Crystal; System; Functional; Remark; Result
pristine Ta(110); "surface Ta atom (bonded to H and 10 Ta, and to Si of the adsorbate; 0.1 Å above the adsorbate-free surface's top heavy atom; Ta-Ta 2.82 to 3.37 Å, Ta-adsorbate Si 2.84 Å) beside reacted SiH3(NiPr2) (split into C6H14NSi (on Ta) and 3 × H (on Ta)), adsorption density 0.81 nm⁻²"; RPBE ΔSCF on r2SCAN+rVV10 geometries; "its lab check passed, but had no case like this; other products may be lower"; "core-level Ta 4f7/2 binding energy (from the Fermi level, calibrated to one measured line) 22.15 eV; core-level Ta 4f7/2 binding-energy shift (relative to the substrate's own line) 0.58 eV"
bare cubic TaN(100), distorted; "surface Ta atom (bonded to 4 N, and to C of the adsorbate; 0.7 Å below the adsorbate-free surface's top heavy atom; one of 2 alike) beside reacted CF2 (split into C (on N and Ta) and 2 × F (on Ta)), coverage 0.65 per nm²"; RPBE ΔSCF on r2SCAN+rVV10 geometries; "its lab check passed, but had no case like this; the thin slab distorts; the surface is metastable, as it has a lower form; the slab is probably too thin, so it may be 0.4 eV off; its calibration, in a metal, may not carry over; other products may be lower"; core-level Ta 4f7/2 binding energy (from the Fermi level, calibrated to one measured line) 23.48 eV